DFT results

[r2SCAN] amorphous form of InGaZnO4, O atom (bonded to 3 In at 2.05 to 2.09 Å), melt-quench model no. 2, without defects (remark: such values missed their lab check; a learned potential made the glass): ¹⁷O quadrupolar coupling constant C_Q = 4.95 MHz, EFG asymmetry parameter η = 0.10